Simulation summary

Calculations on S(O) in ε-bismuth oxide (Wyckoff 8e, x = 0.13, y = 0.06, z = 0.83) with r2SCAN with HSE06 band edges yield a PL band width W(300 K) for electron capture by the +3 state of 0.57 eV.
Calculations on N on O's site in Ca3WO6 (P21/c) (site 4e at 0.26 0.73 0.43) with r2SCAN with HSE06 band edges yield a PL band width W(300 K) for electron capture by the 0 state of 0.76 eV.
With r2SCAN+rVV10 with HSE06 band edges, we obtain for O(Sb) in wurtzite gallium antimonide (remark: further charges may be stable) a PL band width W(300 K) for electron capture by the +1 state of 0.25 eV.
Calculations on Mg on Sc's site in SrSc2O4 (Pnma) (site 4c at 0.07 0.25 0.39) with r2SCAN with HSE06 band edges yield a PL band width W(300 K) for electron capture by the 0 state of 0.70 eV.
Calculations on Va(Ge) in monoclinic GeAsSe (C2/m, monoclinic) with r2SCAN+rVV10 with HSE06 band edges yield an emission linewidth at 300 K for hole capture by the -2 charge state of 0.23 eV.
With r2SCAN with HSE06 band edges, we obtain for O vacancy in pyrochlore La2Hf2O7 (Fd-3m) (site 48f at 0.42 0.12 0.12) (remark: further charges may be stable) an emission linewidth at 300 K for hole capture by the +1 charge state of 0.64 eV.
Calculations on Ti(Nb) in monoclinic BaAlNbO5 (C2/c, monoclinic) with r2SCAN with HSE06 band edges (remark: further charges may be stable) yield a PL band width W(300 K) for electron capture by the 0 state of 0.71 eV.
With r2SCAN with HSE06 band edges, we obtain for Li(Ca) in monoclinic calcium orthotellurate (Ca3TeO6) (P2_1/c, monoclinic) (crystallographic site 2a located at 0, 0, 0) (remark: further charges may be stable) a PL band width W(300 K) for electron capture by the 0 state of 0.74 eV.